According to r2SCAN meta-GGA, In₃SnGe₂Sb₃ (R3) has a formation enthalpy of 0.05 eV/atom. According to r2SCAN meta-GGA, SrGaB₂O₆ (R3̄) (+1% biaxial strain in (0001), no Poisson relaxation) has a calculated band gap of 0.00 eV. At the r2SCAN meta-GGA level, BeZnSe₂ (P4̄m2) shows a Tr(κ_L)/3 at 300 K of 22.22 W/(m K), a lattice thermal conductivity perpendicular to the c axis at 300 K of 24.18 W/(m K), a κ_L,c(300 K) of 18.31 W/(m K) and an isotropic average of the lattice thermal conductivity tensor at 300 K in the absence of isotopic disorder of 24.62 W/(m K). At the DFT (PBEsol) level, VRu₂Zn (Fm3̄m) (external pressure of 10 GPa) (remark: without LO-TO splitting) shows a highest Γ-point phonon frequency of 255 cm⁻¹.